Simulation summary

(XeF2)(IF5) in I4/m by r2SCAN+rVV10 shifted to the HSE06 gap -> direct absorption onset at α = 1 μm⁻¹ 5.16 eV, calculated E_onset − Eg 0.28 eV, direct absorption onset at α = 10 μm⁻¹ 5.82 eV, α_direct at λ = 589 nm 0.00 per μm, ideal solar conversion efficiency of a 0.5 micron thick PV cell without phonon-assisted absorption 0.0 %